tetragonal NbWAl6 in P4/mmm, under 8 GPa pressure
functional: PBEsol
density of states N(E) averaged over approximately E_F ± 0.2 eV: 0.428 states/eV per atom

B1 lanthanum monotelluride
functional: LDA
density of states N(E) averaged over approximately E_F ± 0.2 eV: 0.564 states/eV per atom
average Fermi velocity: 8.338 10⁵ m/s
G_VRH: 24.36 GPa
modulus of elasticity (Hill average): 65.19 GPa
elastic stiffness constant C11: 174.9 GPa
elastic stiffness constant C12: 13.32 GPa

Ag2Sn3 in P-3m1
functional: PBE+D3(BJ)
density of states N(E) averaged over approximately E_F ± 0.2 eV: 0.433 states/eV per atom

Ni3Sn2Bi2 in C2/m
functional: optB88-vdW
density of states N(E) averaged over approximately E_F ± 0.2 eV: 0.534 states/eV per atom

cubic ScPt3 in Pm-3m, same cell size and shape as YPt3
functional: PBE
density of states N(E) averaged over approximately E_F ± 0.2 eV: 0.786 states/eV per atom
average Fermi velocity: 3.482 10⁵ m/s

hexagonal MgTaHg6 in P-6m2
functional: PBEsol
density of states N(E) averaged over approximately E_F ± 0.2 eV: 0.470 states/eV per atom

S-phase MgCuAl2, shear strain of +2.25% between the [100] and [010] directions
functional: PBEsol
density of states N(E) averaged over approximately E_F ± 0.2 eV: 0.275 states/eV per atom

tetragonal diantimony tetroxide in I4_1/amd
functional: WC
density of states N(E) averaged over approximately E_F ± 0.2 eV: 0.229 states/eV per atom